- dissociation of adsorbed Si₂H₆ into 2 adsorbed SiH₃ on Mo(110) at an O precoverage of 8.0 nm⁻², supercell area of 1.12 nm²: rev-vdW-DF2 (remark: the layer rearranges into a higher form than its reference, and a lower one may exist) d(Si–Si) at the saddle point for the bond being cleaved 3.44 Å, transition-state imaginary-mode wavenumber with immobile slab atoms, sign dropped 122 cm-1, q_Bader(ads) at the TS -0.50 e, E_ZPE(TS) − E_ZPE(IS) 0.00 eV
- gas-phase fragmentation of LaCl₂(SH)⁺ to Cl⁺ and neutral LaCl(SH): ωB97M-V//ωB97X-D3(BJ) (remark: not checked against measurements) energy of dissociation at 0 K 9.48 eV